Calculated properties

r2SCAN (VASP) gives O_As at the (111) intrinsic stacking fault in cubic InAs (space group F-43m, No. 216) (in the q = +1 charge state) a Bader charge of O (on the site nearest the fault plane) of -1.1 e, a shortest O-In distance (on the site nearest the fault plane) of 2.367 Å, a displacement of O off its site (on the site nearest the fault plane) of 0.01 Å, a Bader charge of O (far from the fault) of -1.1 e, a shortest O-In distance (far from the fault) of 2.360 Å and a displacement of O off its site (far from the fault) of 0.01 Å.
r²SCAN gives a Hf<sub>Si</sub>-F<sub>O</sub> pair in alpha-quartz SiO<sub>2</sub> (space group P3<sub>2</sub>21, No. 154) (in the q = +1 charge state) a Bader charge of O (one atom 4.8 Å from the defect's centre) of -1.61 e and a Bader charge of O (one atom 6.0 Å from the defect's centre) of -1.61 e.
r²SCAN gives a V<sub>Sn</sub>-Ta<sub>Sn</sub> pair in rutile SnO<sub>2</sub> (in the q = -3 charge state) a Bader charge of O (mean over 2 atoms 1.4 Å from the defect's centre) of -1.14 e, a Bader charge of O (mean over 2 atoms 2.6 Å from the defect's centre, the lower in value of 2 sorts there) of -1.29 e, a Bader charge of O (mean over 2 atoms 2.6 Å from the defect's centre, the higher in value of 2 sorts there) of -1.18 e, a Bader charge of O (mean over 2 atoms 3.5 Å from the defect's centre, the lower in value of 2 sorts there) of -1.30 e, a Bader charge of O (mean over 2 atoms 3.5 Å from the defect's centre, the higher in value of 2 sorts there) of -1.24 e and a Bader charge of O (one atom 4.0 Å from the defect's centre) of -1.29 e.
r²SCAN predicts that the As<sub>O</sub> defect in monoclinic HfO<sub>2</sub> (charge +1, on the O site with 3 Hf at 2.04 to 2.14 Å, atom: O with 1 As at 1.98 Å and 3 Hf at 2.09 to 2.21 Å, 2.0 Å from the defect) has a Bader charge of O (ground state) of -1.25 e and a change in the Bader charge of O (from the perfect crystal) of 0.04 e.
r2SCAN on r2SCAN+rVV10 geometries predicts that an O atom (in CH3O3S; bonded to S, and to 3 Mg of the surface) of the adsorbed product of the step OH* + MeSO3H → O3SMe* + H2O on hydroxyl-terminated MgO(111) with 13.1 bridging OH groups per square nanometer (areal coverage of 1.09 per square nanometer) (remark: the product may have lower forms) has a Bader charge of O (ground state) of -1.46 e, a Bader charge of O (with the core hole, counting its charge) of -0.84 e and an adsorbate's gain of Bader electrons with the core hole (which overstates the charge transfer) of 0.12.
r2SCAN on r2SCAN+rVV10 geometries predicts that an O atom (bonded to Ru; one of 2 alike) of intact adsorbed RuO4 on Si(111), with one H on each top Si atom (coverage 0.87 per nm²) (remark: at best metastable, as a reacted form is lower; a bond of the surface opens; less sure, as electrons probably drifted into a level that the hole pulls down) has a Bader charge of O (with the core hole, counting its charge) of -0.45 e and an adsorbate's gain of Bader electrons with the core hole (which overstates the charge transfer) of 0.71.
r²SCAN gives Cl on O's site next to Ge on Zr's site in monoclinic ZrO2 (space group P21/c) (charge +1, on the O site with 3 Zr at 2.05 to 2.16 Å) a Bader charge of O (mean over 2 atoms 2.1 Å from the defect's centre) of -1.30 e, a Bader charge of O (one atom 2.2 Å from the defect's centre) of -1.34 e, a Bader charge of O (one atom 2.4 Å from the defect's centre) of -1.33 e, a Bader charge of O (one atom 2.7 Å from the defect's centre) of -1.29 e, a Bader charge of O (one atom 3.0 Å from the defect's centre) of -1.35 e and a Bader charge of Zr (one atom 3.2 Å from the defect's centre) of 2.67 e.
r2SCAN on r2SCAN+rVV10 geometries predicts that an O atom (bonded to H and C; donating an H bond to O) of intact adsorbed tBuCOOH on (2×2)-O/Ru(0001) (0.25 ML, hcp hollow) (areal coverage of 0.99 per square nanometer) has a Bader charge of O (ground state) of -1.26 e, a Bader charge of O (with the core hole, counting its charge) of -0.77 e and an adsorbate's gain of Bader electrons with the core hole (which overstates the charge transfer) of 0.47.
r2SCAN on r2SCAN+rVV10 geometries gives an O atom (bonded to C, and to Zn of the surface) of intact adsorbed Mo(CO)6 on pristine am-InGaZnO<sub>4</sub> surface (areal coverage of 0.86 per square nanometer) (remark: one small patch, and a learned potential made the glass) a Bader charge of O (ground state) of -1.20 e, a Bader charge of O (with the core hole, counting its charge) of -0.74 e and an adsorbate's gain of Bader electrons with the core hole (which overstates the charge transfer) of 0.09.
r2SCAN on r2SCAN+rVV10 geometries gives a surface O atom (bonded to 2 Al, and to W of the adsorbate; 0.3 Å above the adsorbate-free surface's top heavy atom) beside reacted WF6 (split into F4W (on Al and O) and 2 × F (on Al)) on bare α-Al<sub>2</sub>O<sub>3</sub> (0001) substrate (areal coverage of 0.73 per square nanometer) (remark: other products may be lower) a Bader charge of O (ground state) of -1.29 e.
r²SCAN gives a F<sub>O</sub>-C<sub>O</sub> pair in c-In<sub>2</sub>O<sub>3</sub> (in the q = +1 charge state) a Bader charge of O (one atom 4.2 Å from the defect's centre) of -1.28 e, a Bader charge of O (mean over 2 atoms 5.4 Å from the defect's centre) of -1.27 e, a Bader charge of O (one atom 5.5 Å from the defect's centre) of -1.28 e and a Bader charge of In (one atom 5.6 Å from the defect's centre) of 1.88 e.
r²SCAN predicts that an O atom (bonded to 2 Hf at 2.04 to 2.25 Å and 2 Ru at 2.17 to 2.21 Å; 1.7 Å into the amorphous HfO2 from the electrode's outer plane) in a stack of amorphous HfO2 between Ru(0001) electrodes (remark: one small model of the interface; the stack has a lower, rebuilt form) has a Bader charge of O (ground state) of -1.22 e and a gain of electrons on the atom with a core hole (in the bands within about 1 eV of the Fermi level) of -0.03.
r²SCAN gives a N<sub>O</sub>-Ga<sub>Zn</sub> pair in zincite (ZnO) (in the q = 0 charge state) a Bader charge of O (mean over 3 atoms 2.4 Å from the defect's centre) of -1.29 e, a Bader charge of Zn (mean over 3 atoms 2.4 Å from the defect's centre) of 1.22 e, a Bader charge of Zn (one atom 3.0 Å from the defect's centre) of 1.28 e, a Bader charge of O (one atom 3.1 Å from the defect's centre) of -1.27 e, a Bader charge of Zn (mean over 4 atoms 3.4 Å from the defect's centre) of 1.27 e and a Bader charge of O (mean over 2 atoms 3.4 Å from the defect's centre) of -1.27 e.
r²SCAN gives Sb on Hf's site in HfZrO4 (space group Pc) (polar orthorhombic phase, Hf and Zr in alternate (001) planes, charge -1) a Bader charge of O (one atom 4.7 Å from the defect's centre) of -1.32 e.
r2SCAN on r2SCAN+rVV10 geometries gives an O atom (in C6H5CoO; bonded to C, and to W of the surface) of the adsorbed product of the step CoCp(CO)2 → Co(C5H5)(CO)* + CO* on bare W(110) slab (areal coverage of 0.88 per square nanometer) (remark: the product may have lower forms) a Bader charge of O (ground state) of -1.12 e, a Bader charge of O (with the core hole, counting its charge) of -0.74 e and an adsorbate's gain of Bader electrons with the core hole (which overstates the charge transfer) of 0.86.
r²SCAN gives interstitial C in beta-Ga2O3 (space group C2/m) (charge +2) a Bader charge of O (one atom 2.9 Å from the defect's centre) of -1.28 e, a Bader charge of Ga (one atom 3.0 Å from the defect's centre) of 1.91 e, a Bader charge of O (one atom 3.1 Å from the defect's centre) of -1.30 e, a Bader charge of Ga (one atom 3.2 Å from the defect's centre, the lower in value of 2 sorts there) of 1.91 e, a Bader charge of Ga (one atom 3.2 Å from the defect's centre, the higher in value of 2 sorts there) of 2.00 e and a Bader charge of O (one atom 3.2 Å from the defect's centre) of -1.28 e.
r²SCAN gives a H<sub>i</sub>-H<sub>i</sub> pair in anatase TiO<sub>2</sub> (space group I4<sub>1</sub>/amd, No. 141) (in the q = +2 charge state) a Bader charge of O (mean over 2 atoms 4.3 Å from the defect's centre) of -1.15 e and a Bader charge of O (mean over 2 atoms 5.6 Å from the defect's centre) of -1.14 e.
r2SCAN on r2SCAN+rVV10 geometries gives a surface O atom (bonded to La, and to Mo of the adsorbate; 1.8 Å above the adsorbate-free surface's top heavy atom) beside the adsorbed product of the step MoO2Cl2 → MoO2Cl* + Cl* on adsorbate-free hexagonal La<sub>2</sub>O<sub>3</sub>(0001) (areal coverage of 0.83 per square nanometer) (remark: the product may have lower forms) a Bader charge of O (ground state) of -0.99 e.